Sc6AlSn in P4/mmm (+1.5% shear, axes [001] and [100]) was studied in HSE06, where its calculated band gap equals 0.00 eV. L12 HfPt3 was studied in HSE06, where its calculated band gap equals 0.00 eV.